Computed values

Formula, Symmetry, System, Theory, Remark, Highest phonon wavenumber at q = 0 (without LO–TO splitting) [cm-1]
TiAgAl, "P63/mmc, #194", -, GGA-PBEsol, without LO-TO splitting, 312
C10H20MgO12, P-1, at 1 GPa, PET-OMat-S+D3(BJ) (machine-learned potential), without LO-TO splitting, 3517
Ag7Cu, "Fm-3m, #225", -, MACE-MPA-0 (machine-learned potential), without LO-TO splitting, 165
FeCoB2, "Amm2, #38", -, SevenNet-0 (machine-learned potential), without LO-TO splitting, 687
LuZn4, "I4/mmm, #139", -, PET-OMAD-S (machine-learned potential), without LO-TO splitting, 264
In2AlP2As, P3m1, -, GFN1-xTB (tight binding), without LO-TO splitting, 386
Ta5WRu6, "Immm, #71", -, GGA-PBEsol, without LO-TO splitting, 252
CuBi2F8, "C2/m, #12", -, SevenNet-l3i5 (machine-learned potential), without LO-TO splitting, 460